DFT results

According to ωB97M-V/C-PCM//B3LYP-D4, the H2O2-induced oxidation in water of the Ge–Si linkage in a Ge(SiH3)(OH)2–SiH3 cluster representing SiGe (microsolvated by 4 additional H2O, c(etchant) = 1 mol/L, oxidation in multiple steps) (remark: this method missed its lab check; ωB97M-V's barriers for Ge and SiGe are far above those from measured etch rates) has a Δ‡G at 25 °C (greatest increase from the reactants or any preceding local minimum) of 94.9 kJ/mol and a log10 of the per-bond transition state theory rate in s⁻¹ at 25 °C in 1 M etchant of -3.8.

At the LC-ωPBE-D3(BJ)/SMD//B3LYP-D4 level, the aqueous cleavage of the Sn-O bond of Sn(OH)3-OSn(OH)3 (a cluster model of SnO2) by water (3 further explicit waters, in pure water, hydrolysis) (remark: this method missed its lab check; the metal has fewer neighbors than in many solids, so may react far more easily than its film; the metal may hold too few waters; ωB97M-V's barriers on metals are below measured ones; forms with a further bridge, which can be much lower, were left out) shows a Δ‡G at 25 °C (greatest increase from the reactants or any preceding local minimum) of 44.8 kJ/mol and a base-10 logarithm of the per-bond Eyring rate (s⁻¹) in neat water at 25 °C of 4.9.

According to LC-ωPBE-D3(BJ)/SMD//B3LYP-D4, the reaction in which HF2⁻, accompanied by NH4⁺, splits the Si–N bond of the silicon nitride model fragment Si(NH2)2F-NHSiH3 in an aqueous medium (extra explicit H2O: 3, etchant: 1 mol/L, preassociated, mechanism: associative) (remark: this method missed its lab check; probably overstates the barrier, as another protonated group would leave first; another path, with a much lower barrier, may be taken instead; ωB97M-V's Si-N barriers are far below those from measured etch rates) has a Δ‡G at 25 °C (greatest increase from the reactants or any preceding local minimum) of 61.5 kJ/mol and a log10(k_Eyring/s⁻¹) per bond at 25 °C with 1 mol/L pre-associated etchant of 2.0.

At the ωB97M-V/C-PCM//B3LYP-D4 level, the aqueous cleavage of the Si-O bond of Si(OSi(OH)3)(OH)2-OSi(OH)3 (a cluster model of SiO2) by H3PO4 (1 M etchant, 3 more waters treated explicitly, associative channel) (remark: this method missed its lab check) shows a Δ‡G at 25 °C (greatest increase from the reactants or any preceding local minimum) of 69.2 kJ/mol and a log10 of the per-bond transition state theory rate in s⁻¹ at 25 °C in 1 M etchant of 0.7.

According to ωB97M-V/C-PCM//B3LYP-D4, the aqueous cleavage of the Sc-N bond of Sc(OH)2(H2O)-NHSc(OH)2(H2O) (a cluster model of ScN) by HF2⁻ (3 further explicit waters, etchant at 1 mol/L, a path on which the metal first binds the new group) (remark: this method missed its lab check; the metal has fewer neighbors than in many solids, so may react far more easily than its film; the metal may hold too few waters; ωB97M-V's barriers on metals are below measured ones; forms with a further bridge, which can be much lower, were left out) has a Δ‡G at 25 °C (greatest increase from the reactants or any preceding local minimum) of 56.1 kJ/mol and a log10 of the per-bond transition state theory rate in s⁻¹ at 25 °C in 1 M etchant of 3.0.

According to ωB97M-V/SMD//B3LYP-D4, the wet-chemical oxidation by aqueous H2O2 of the Si-Si bond of Si(OH)2-Si on a Si(100)-like edge of a 10-atom Si cage cluster passivated with H (3 additional explicit water molecules, 1 M etchant, stepwise oxidation, alternative to the lowest pathway found) (remark: this method missed its lab check) has a Δ‡G at 25 °C (greatest increase from the reactants or any preceding local minimum) of 86.9 kJ/mol.

According to r²SCAN-D4/SMD//B3LYP-D4, Si-Si scission by HF(aq) (Si model cluster: SiF3-SiH3) (1 M etchant, 3 more waters treated explicitly, associative channel) (remark: this method missed its lab check; a lower path may exist) has a Δ‡G at 25 °C (greatest increase from the reactants or any preceding local minimum) of 94.1 kJ/mol and a log10 of the per-bond transition state theory rate in s⁻¹ at 25 °C in 1 M etchant of -3.7.

At the DLPNO-CCSD(T)/CBS//B3LYP-D4 plus ωB97M-V/SMD solvation level, the breaking of the B-O bond in a cluster model of B2O3, B(OH)2-OB(OH)2, on reaction with HF in the aqueous phase (1 M etchant, 3 more waters treated explicitly, associative channel) (remark: this method missed its lab check) shows a Δ‡G at 25 °C (greatest increase from the reactants or any preceding local minimum) of 57.5 kJ/mol and a log10 of the per-bond transition state theory rate in s⁻¹ at 25 °C in 1 M etchant of 2.7.

At the r²SCAN-D4/SMD//B3LYP-D4 level, the aqueous cleavage of the Si-Si bond of SiH2(OH)-Si(SiH3)2GeH3 (a cluster model of SiGe) by HF2⁻ (3 further explicit waters, etchant at 1 mol/L, an alternative to the lowest path found, associative path) (remark: this method missed its lab check; rough, as a constrained structure stands in for a saddle) shows a Δ‡G at 25 °C (greatest increase from the reactants or any preceding local minimum) of 80.4 kJ/mol.

According to r²SCAN-D4/SMD//B3LYP-D4, Zr-O bond breaking by F⁻(aq) in ZrO2 modeled as a Zr(OH)3-OZr(OH)3 cluster (with 3 extra explicit water molecules and 1 M etchant, route where the new group first attaches to the metal) (remark: this method missed its lab check; the metal has fewer neighbors than in many solids, so may react far more easily than its film; the metal may hold too few waters; ωB97M-V's barriers on metals are below measured ones; forms with a further bridge, which can be much lower, were left out) has an activation free energy at 25 °C (largest rise from the reactants or any earlier minimum, on or off the pathway) of 49.8 kJ/mol and a log10 of the per-bond transition state theory rate in s⁻¹ at 25 °C in 1 M etchant of 4.1.

At the r²SCAN-D4/SMD//B3LYP-D4 level, the HF-assisted hydrolysis of the B–F bond of [B(OH)3-F]⁻ in aqueous solution (3 further explicit waters, etchant at 1 mol/L, an alternative to the lowest path found, dissociative path) (remark: this method missed its lab check) shows a Δ‡G at 25 °C (greatest increase from the reactants or any preceding local minimum) of 32.3 kJ/mol.

At the r²SCAN-D4/SMD//B3LYP-D4 level, the aqueous cleavage of the Si-O bond of SiH(OH)2-OSiH3 (a cluster model of hydrogen silsesquioxane) by water (3 further explicit waters, in pure water, associative path) (remark: this method missed its lab check) shows a Δ‡G at 25 °C (greatest increase from the reactants or any preceding local minimum) of 68.8 kJ/mol and a base-10 logarithm of the per-bond Eyring rate (s⁻¹) in neat water at 25 °C of 0.7.

According to ωB97M-V/C-PCM//B3LYP-D4, the reaction in which peracetic acid oxidizes the Si–Ge bond of the SiGe model cluster Si(GeH3)(OH)2–GeH3 in water (microsolvated by 3 additional H2O, c(etchant) = 1 mol/L, oxidation in multiple steps) (remark: this method missed its lab check; ωB97M-V's barriers for Ge and SiGe are far above those from measured etch rates) has a Δ‡G at 25 °C (greatest increase from the reactants or any preceding local minimum) of 85.2 kJ/mol and a log10 of the per-bond transition state theory rate in s⁻¹ at 25 °C in 1 M etchant of -2.1.

According to LC-ωPBE-D3(BJ)/SMD//B3LYP-D4, the aqueous oxidation of the Ge-Si bond of Ge(OSiH3)2(SiH3)-SiH3 (a cluster model of SiGe under its native oxide) by HO2⁻ (3 further explicit waters, etchant at 1 mol/L, multistep oxidation) (remark: this method missed its lab check; ωB97M-V's barriers for Ge and SiGe are far above those from measured etch rates) has a Δ‡G at 25 °C (greatest increase from the reactants or any preceding local minimum) of 47.3 kJ/mol and a log10 of the per-bond transition state theory rate in s⁻¹ at 25 °C in 1 M etchant of 4.5.

According to DLPNO-CCSD(T)/CBS//B3LYP-D4 plus ωB97M-V/SMD solvation, Si-O bond breaking by HF(aq) plus H3O⁺(aq) in SiO2 modeled as a SiF3-OSiH3 cluster (extra explicit H2O: 3, etchant: 1 mol/L, preassociated, mechanism: associative) (remark: this method missed its lab check) has a Δ‡G at 25 °C (greatest increase from the reactants or any preceding local minimum) of 46.7 kJ/mol and a log10(k_Eyring/s⁻¹) per bond at 25 °C with 1 mol/L pre-associated etchant of 4.6.

At the ωB97M-V/C-PCM//B3LYP-D4 level, the splitting of the silicon–fluorine bond of SiH2(SiH3)–F (a cluster mimicking silicon etched with a halogen) by OH⁻ in water (1 M etchant, 3 more waters treated explicitly, associative channel) (remark: this method missed its lab check; rough, as its top isn't a saddle) shows a Δ‡G at 25 °C (greatest increase from the reactants or any preceding local minimum) of 40.7 kJ/mol and a log10 of the per-bond transition state theory rate in s⁻¹ at 25 °C in 1 M etchant of 5.7.

According to PBE0-D3(BJ)/SMD//B3LYP-D4, the Si–O bond-breaking reaction between HF and Si(OH)F2-OH with participation of H3O⁺ under aqueous conditions (extra explicit H2O: 3, etchant: 1 mol/L, preassociated, mechanism: associative, path: alternative to lowest found) (remark: this method missed its lab check) has a Δ‡G at 25 °C (greatest increase from the reactants or any preceding local minimum) of 52.6 kJ/mol.

At the r²SCAN-D4/SMD//B3LYP-D4 level, the wet-etch reaction in which aqueous F⁻ breaks the Si-Si bond of silicon modeled as a Si(SiH3)(OH)F-SiH3 cluster (1 M etchant, 3 more waters treated explicitly, associative channel) (remark: this method missed its lab check) shows a Δ‡G at 25 °C (greatest increase from the reactants or any preceding local minimum) of 40.3 kJ/mol and a log10 of the per-bond transition state theory rate in s⁻¹ at 25 °C in 1 M etchant of 5.7.

At the ωB97M-V/SMD//B3LYP-D4 level, the cleavage of the Si–O bond in Si(OH)3-OH by aqueous HF2⁻ (1 further explicit water, etchant at 1 mol/L, associative path) (remark: this method missed its lab check; with so few waters the separated reactants lie too high, so the etchant seems too reactive) shows a Δ‡G at 25 °C (greatest increase from the reactants or any preceding local minimum) of 35.8 kJ/mol, a log10 of the per-bond transition state theory rate in s⁻¹ at 25 °C in 1 M etchant of 6.5 and a decimal logarithm of the second-order Eyring rate coefficient per bond in dm³ mol⁻¹ s⁻¹ at 25 °C and infinite dilution of 6.5.

According to ωB97M-V/SMD//B3LYP-D4, Ge-O bond breaking by F⁻(aq) in GeO2 modeled as a Ge(OH)3-OGe(OH)3 cluster (1 M etchant, 3 more waters treated explicitly, associative channel) (remark: this method missed its lab check) has a Δ‡G at 25 °C (greatest increase from the reactants or any preceding local minimum) of 59.9 kJ/mol, a log10 of the per-bond transition state theory rate in s⁻¹ at 25 °C in 1 M etchant of 2.3 and a decimal logarithm of the second-order Eyring rate coefficient per bond in dm³ mol⁻¹ s⁻¹ at 25 °C and infinite dilution of 4.0.

At the r²SCAN-D4/SMD//B3LYP-D4 level, acetic acid-induced Si–O scission in Si(OH)2F-OSiH3 (a cluster mimicking SiO2) in aqueous medium (1 M etchant, 3 more waters treated explicitly, associative channel) (remark: this method missed its lab check) shows a Δ‡G at 25 °C (greatest increase from the reactants or any preceding local minimum) of 73.3 kJ/mol and a log10 of the per-bond transition state theory rate in s⁻¹ at 25 °C in 1 M etchant of -0.1.

At the PBE0-D3(BJ)/SMD//B3LYP-D4 level, the Si-N cleavage reaction in silicon nitride wet etching by aqueous OH⁻ (model cluster Si(OH)3-NHSiH3) (3 added explicit waters, c(etchant) = 1 mol/L, associative path instead of the lowest path located) (remark: this method missed its lab check; ωB97M-V's Si-N barriers are far below those from measured etch rates) shows a Δ‡G at 25 °C (greatest increase from the reactants or any preceding local minimum) of 63.5 kJ/mol.

At the LC-ωPBE-D3(BJ)/SMD//B3LYP-D4 level, the aqueous cleavage of the Si-Cl bond of Si(OH)3-Cl by water (helped by HF) (3 further explicit waters, etchant at 1 mol/L, direct path with no adduct) (remark: this method missed its lab check) shows a Δ‡G at 25 °C (greatest increase from the reactants or any preceding local minimum) of 56.0 kJ/mol and a log10 of the per-bond transition state theory rate in s⁻¹ at 25 °C in 1 M etchant of 3.0.

At the ωB97M-V/SMD//B3LYP-D4 level, the breaking of the Si-Ge bond in a cluster model of SiGe, Si(GeH3)(OH)2-GeH3, on reaction with H3PO4 in the aqueous phase (1 M etchant, 3 more waters treated explicitly, associative channel) (remark: this method missed its lab check; ωB97M-V's barriers for Ge and SiGe are far above those from measured etch rates) shows a Δ‡G at 25 °C (greatest increase from the reactants or any preceding local minimum) of 79.7 kJ/mol, a log10 of the per-bond transition state theory rate in s⁻¹ at 25 °C in 1 M etchant of -1.2 and a decimal logarithm of the second-order Eyring rate coefficient per bond in dm³ mol⁻¹ s⁻¹ at 25 °C and infinite dilution of -1.2.

At the PBE0-D3(BJ)/SMD//B3LYP-D4 level, the aqueous cleavage of the Si-O bond of Si(SiH3)3-OH (a cluster model of silicon) by HF2⁻ (3 further explicit waters, etchant at 1 mol/L, an alternative to the lowest path found, direct path with no adduct) (remark: this method missed its lab check) shows a Δ‡G at 25 °C (greatest increase from the reactants or any preceding local minimum) of 64.8 kJ/mol.

According to ωB97M-V/C-PCM//B3LYP-D4, the aqueous cleavage of the Si-N bond of Si(NH2)3-NHBH2 (a cluster model of SiBN) by acid hydrolysis with H3O⁺ (3 further explicit waters, etchant at 1 mol/L, associative path) (remark: this method missed its lab check; probably overstates the barrier, as another protonated group would leave first; ωB97M-V's Si-N barriers are far below those from measured etch rates) has a Δ‡G at 25 °C (greatest increase from the reactants or any preceding local minimum) of 138.2 kJ/mol and a log10 of the per-bond transition state theory rate in s⁻¹ at 25 °C in 1 M etchant of -11.4.

According to PBE0-D3(BJ)/SMD//B3LYP-D4, the aqueous cleavage of the Si-O bond of Si(OH)2-O in the ring Si(OH)2O(Si(OH)2O)3 (a cluster model of SiO2) by HF (3 added explicit waters, c(etchant) = 1 mol/L, associative path instead of the lowest path located) (remark: this method missed its lab check) has a Δ‡G at 25 °C (greatest increase from the reactants or any preceding local minimum) of 58.0 kJ/mol.

According to LC-ωPBE-D3(BJ)/SMD//B3LYP-D4, the aqueous cleavage of the Si-H bond of Si(SiH3)(CH3)(OH)-H (a cluster model of silicon with carbon) by F⁻ (3 added explicit waters, c(etchant) = 1 mol/L, associative path instead of the lowest path located) (remark: this method missed its lab check) has a Δ‡G at 25 °C (greatest increase from the reactants or any preceding local minimum) of 96.1 kJ/mol.

At the ωB97M-V/SMD//B3LYP-D4 level, the aqueous cleavage of the Ge-Cl bond of Ge(OH)3-Cl by H2O2 (keeping its O-O bond) (3 further explicit waters, etchant at 1 mol/L, associative path) (remark: this method missed its lab check) shows a Δ‡G at 25 °C (greatest increase from the reactants or any preceding local minimum) of 51.4 kJ/mol, a log10 of the per-bond transition state theory rate in s⁻¹ at 25 °C in 1 M etchant of 3.8 and a decimal logarithm of the second-order Eyring rate coefficient per bond in dm³ mol⁻¹ s⁻¹ at 25 °C and infinite dilution of 3.8.

According to ωB97M-V/SMD//B3LYP-D4, the aqueous cleavage of the Si-Si bond of SiH(SiH3)2-SiH3 (a cluster model of silicon) by HF with acetic acid (3 further explicit waters, etchant at 1 mol/L, its parts already together, associative path) (remark: this method missed its lab check) has a Δ‡G at 25 °C (greatest increase from the reactants or any preceding local minimum) of 124.5 kJ/mol and a log10(k_Eyring/s⁻¹) per bond at 25 °C with 1 mol/L pre-associated etchant of -9.0.

At the PBE0-D3(BJ)/SMD//B3LYP-D4 level, Ge-Si bond breaking by F⁻(aq) in SiGe modeled as a Ge(GeH3)2(OH)-SiH3 cluster (direct reaction in 1 M etchant without forming an adduct, 3 extra explicit solvent waters) (remark: this method missed its lab check; ωB97M-V's barriers for Ge and SiGe are far above those from measured etch rates) shows a Δ‡G at 25 °C (greatest increase from the reactants or any preceding local minimum) of 140.6 kJ/mol and a log10 of the per-bond transition state theory rate in s⁻¹ at 25 °C in 1 M etchant of -11.8.

According to ωB97M-V/C-PCM//B3LYP-D4, hydrolysis of the Si–O bond in the SiO2 cluster model Si(OH)2F-OSi(OH)3 by H2O in aqueous solution (in neat water with 3 additional explicit waters, associative route) (remark: this method missed its lab check) has a Δ‡G at 25 °C (greatest increase from the reactants or any preceding local minimum) of 53.0 kJ/mol and a base-10 logarithm of the per-bond Eyring rate (s⁻¹) in neat water at 25 °C of 3.5.